Calculated properties

DFT-r2SCAN gives a rhodium-on-gallium substitution in hexagonal gallium nitride (net magnetization 0 μB (q = +2), 1 μB (q = +1)) (remark: such values missed their lab check) a structural relaxation energy of the q = +2 state from the atomic positions of the q = +1 state of 0.50 eV, an electron–phonon coupling strength (Huang–Rhys factor) in charge state +2, from the geometry of charge state +1 of 11, an effective phonon frequency ħΩ for charge state +2 in the +2/+1 configuration coordinate diagram of 37 meV, a structural relaxation energy of the q = +1 state from the atomic positions of the q = +2 state of 0.55 eV, an electron–phonon coupling strength (Huang–Rhys factor) in charge state +1, from the geometry of charge state +2 of 12 and an effective phonon frequency ħΩ for charge state +1 in the +2/+1 configuration coordinate diagram of 39 meV.